CuAl7 intermetallic in C2/m by PBEsol => ρ(300 K) 5.8 μΩ-cm
Ti2MoCu intermetallic in P4/mmm by PBEsol => ρ(300 K) 28.5 μΩ-cm
lanthanum zirconium nickel germanide LaZrNi2Ge2 in P-3m1 by PBEsol => ρ(300 K) 53.4 μΩ-cm
Pd7Al intermetallic in Fm-3m by r2SCAN => ρ(300 K) 17.5 μΩ-cm
Ta2GeSi3 in P4mm by r2SCAN => ρ(300 K) 10.6 μΩ-cm [measured: TaGe0.5Si1.5 (alloy, P6222): resistivity = 73 μΩ cm (298 K)]
Sc3Pd2Ga in P4/mmm by r2SCAN => ρ(300 K) 23.0 μΩ-cm
CaPd2Ag4 intermetallic in I4/mmm by PBEsol => ρ(300 K) 7.0 μΩ-cm
NbWB2 in Amm2 by r2SCAN => ρ(300 K) 13.4 μΩ-cm
LaZnInGa2 in Imm2 by PBEsol => ρ(300 K) 22.6 μΩ-cm
AuAg2Zn intermetallic in P4/mmm by PBEsol => ρ(300 K) 5.5 μΩ-cm
ScIr2Ga4 in R-3m by r2SCAN => ρ(300 K) 21.7 μΩ-cm
BaMgAu2Zn in I-4m2 by r2SCAN => ρ(300 K) 18.7 μΩ-cm
LaGa6Pd in P4/mmm by r2SCAN => ρ(300 K) 23.4 μΩ-cm
SrAl intermetallic in P63/mmc by r2SCAN (remark: doubtful) => ρ(300 K) 32.6 μΩ-cm
PtCu3 intermetallic in Cmmm, on the lattice of PtPd3 by r2SCAN => ρ(300 K) 9.3 μΩ-cm [measured: unstrained PtCu3 (Fm-3m): resistivity = 1.8 μΩ cm (298 K, disordered, phonon part only)]
W3Mo intermetallic in P4/nmm, on the lattice of Ta3Mo by PBEsol => ρ(300 K) 8.3 μΩ-cm